When Pm-3n Cr3Si(100) on P4/nmm BiOI(001) is calculated with r2SCAN+rVV10 (remark: this method failed a lab check: work of separation), the separation work is 0.59 J m-2. We ran r2SCAN+rVV10 on GeSe(001) on a LaGaO3(001) substrate and found that its separation work is 0.72 J m-2, its minimum atom–atom distance between film and substrate is 1.82 angstrom and its interface dipole Δ is 0.21 eV.